Computed values

Formula & Symmetry & Case & measured & Theory & Remark & Result \\
\hline
AgCaSeCl & R3̄m & (0001) in-plane biaxial strain of -1.5% & - & HSE06+D3 & - & lowest optical phonon at the zone centre (negative if imaginary) 48.61 cm⁻¹ \\
MgCN₂ & P6₃/mmc & at a pressure of 1.5 GPa & - & PBEsol & - & lowest optical phonon at the zone centre (negative if imaginary) 14.70 cm⁻¹; mean lattice thermal conductivity at 300 K 21.70 W/(m K); lattice thermal conductivity across the c axis at 300 K 22.28 W/(m K); lattice thermal conductivity along the c axis at 300 K 20.52 W/(m K); mean lattice thermal conductivity at 300 K with a single isotope of each element 22.27 W/(m K) \\
Zn₅Se₄Te & I4̄m2 & - & - & PET-OMAD-S+D3(BJ) (machine-learned potential) & - & lowest optical phonon at the zone centre (negative if imaginary) 43.57 cm⁻¹ \\
Mo₂WNbTa₂ & Cmmm & - & - & PBEsol & - & lowest optical phonon at the zone centre (negative if imaginary) 118.7 cm⁻¹; electron-phonon coupling constant λ 0.258; electrons' mean free path at 300 K 16.29 nm \\
IrMoV₂ & Fm3̄m & - & - & PBEsol & - & lowest optical phonon at the zone centre (negative if imaginary) 147.0 cm⁻¹; electron-phonon coupling constant λ 0.910; electrons' mean free path at 300 K 2.050 nm \\
AsNO & Cc & using the PNO cell parameters & - & PBEsol & - & lowest optical phonon at the zone centre (negative if imaginary) 213.2 cm⁻¹ \\
KNaS & Pnma & - & - & PET-OMAD-S (machine-learned potential) & - & lowest optical phonon at the zone centre (negative if imaginary) -88.50 cm⁻¹ \\
Mg2RhAu4 & I4/mmm & - & - & PBEsol & - & lowest optical phonon at the zone centre (negative if imaginary) 49.68 cm⁻¹; resistivity from phonons at 300 K (in the basal plane) 10.79 μΩ cm; resistivity from phonons at 300 K (along c) 20.32 μΩ cm; electron-phonon coupling constant λ 0.205; electrons' mean free path at 300 K 13.73 nm \\
Ir₅Re & Cmmm & +3% (001) biaxial strain, out-of-plane dimension fixed & - & HSE06 & - & lowest optical phonon at the zone centre (negative if imaginary) -34.09 cm⁻¹ \\
TaAlPb₂O₆ & Fm3̄m & at a pressure of 6 GPa & - & GAM & - & lowest optical phonon at the zone centre (negative if imaginary) 53.91 cm⁻¹ \\
InTi₃ & I4/mmm & uniaxial strain ∥ [001]: +2% & - & HSE06 & - & lowest optical phonon at the zone centre (negative if imaginary) 22.77 cm⁻¹ \\
PbB₂GeO₆ & R3̄ & - & - & PBEsol & - & lowest optical phonon at the zone centre (negative if imaginary) 88.42 cm⁻¹; mean electronic relative permittivity 4.101; long-wavelength refractive index (mean over directions) 2.025; birefringence (extraordinary less ordinary index) -0.084 \\
NbAuAl2 & P4/mmm & +2% biaxial strain in the (100) plane & - & PBEsol & - & lowest optical phonon at the zone centre (negative if imaginary) 71.67 cm⁻¹ \\
weberite-type TaLa₃O₇ & Cmcm & uniaxial strain ∥ [100]: +0.5% & - & PBEsol & - & lowest optical phonon at the zone centre (negative if imaginary) -30.70 cm⁻¹; mean electronic relative permittivity 4.920; long-wavelength refractive index (mean over directions) 2.218 \\
rhombohedral AlLaO₃ & R3̄c & uniaxial strain ∥ [112̄0]: +2% & unstrained AlLaO3 (R-3c): thermal conductivity 32 W/(m K) (single crystal, substrate at superconducting YBCO bolometer operating temperature) & PBEsol & - & lowest optical phonon at the zone centre (negative if imaginary) 64.85 cm⁻¹; mean lattice thermal conductivity at 300 K 9.409 W/(m K); mean lattice thermal conductivity at 300 K with a single isotope of each element 9.416 W/(m K) \\
Al₄NbZr & F4̄3m & (001) in-plane biaxial strain of +1% & - & PBEsol & - & lowest optical phonon at the zone centre (negative if imaginary) 133.6 cm⁻¹ \\
MnSr₂O₂Cl₂ & I4/mmm & - & - & SevenNet-l3i5 (machine-learned potential) & - & lowest optical phonon at the zone centre (negative if imaginary) 71.39 cm⁻¹ \\
Y2SSeH2 & P-3m1 & - & - & PBEsol & - & lowest optical phonon at the zone centre (negative if imaginary) 129.8 cm⁻¹; mean electronic relative permittivity 8.509; long-wavelength refractive index (mean over directions) 2.917; birefringence (extraordinary less ordinary index) -0.107 \\
GaInS₂ & R3m & - & - & rVV10 & - & lowest optical phonon at the zone centre (negative if imaginary) 22.59 cm⁻¹ \\
Zr₂LaSrO₆ & I4̄2m & - & - & PBEsol & - & lowest optical phonon at the zone centre (negative if imaginary) -103.3 cm⁻¹ \\
Zn₂PdAg & P4/mmm & - & - & PET-OMAD-S (machine-learned potential) & doubtful: it relaxed to a cell whose proportions differ from the given one's by over 8% & lowest optical phonon at the zone centre (negative if imaginary) 109.8 cm⁻¹ \\
MgCd2Sn2Se5 & R3m & - & - & PBEsol & - & lowest optical phonon at the zone centre (negative if imaginary) 41.84 cm⁻¹ \\
β-Be₃N₂ & - & - & - & PBEsol & - & lowest optical phonon at the zone centre (negative if imaginary) 240.0 cm⁻¹; mean electronic relative permittivity 4.856; long-wavelength refractive index (mean over directions) 2.204; birefringence (extraordinary less ordinary index) 0.210 \\
Nb3Cu2Al & P4/mmm & - & - & PET-OMat-S (machine-learned potential) & - & lowest optical phonon at the zone centre (negative if imaginary) 89.42 cm⁻¹ \\